[r²SCAN] bcc Mo(110) under a thin melt-quenched Ru layer, layer with 28 atoms nm⁻², mean of 2 structures, cell cross-section 112 Å² (remark: a learned potential made the layer; the samples are probably one ordered structure): mean Mo-Ru bond length at the interface with the substrate, added-atom bonds only = 2.87 angstrom